Computed values

Task: estimate the r2SCAN+rVV10 with HSE06 band edges result for Fm-3m Ag(100) on C2/m In2Si2O7(110) (remark: this method failed a lab check: a barrier's change between two metals on one substrate).
Answer: electron barrier 1.09 eV and hole barrier 3.69 eV

Task: estimate the r2SCAN+rVV10 with HSE06 band edges result for Rh(001) on brookite-type TiO2(110).
Answer: electron barrier 0.532 eV
Measurements on Rh on TiO2 (rutile) find a Schottky barrier for electrons of 0.6 eV (n-type, in air).

Q: What does r2SCAN+rVV10 with HSE06 band edges give for RuAl(100) [Pm-3m] on TeO2(101) [P4_12_12] (remark: this method failed a lab check: a barrier's change between two metals on one substrate)?
A: The electron barrier is 2.07 eV and the hole barrier is 2.05 eV.

Q: What does r2SCAN+rVV10 with HSE06 band edges give for P63/mmc Hf(0001) on P-3m1 SnS2(0001) (remark: this method failed a lab check: a barrier's change between two metals on one substrate)?
A: The electron barrier is 1.15 eV and the hole barrier is 1.13 eV.